Computed values

Task: estimate the HSE06@PBE result for Si3Ge3N8 [Pm, #6] (+2.25% biaxial strain in (010), no Poisson relaxation).
Answer: calculated VBM–CBM gap 4.10 eV

Q: What does HSE06@PBE give for W2Mo2S7Se [P3m1, #156] ((0001) in-plane biaxial strain of -1%)?
A: The calculated VBM–CBM gap is 1.20 eV.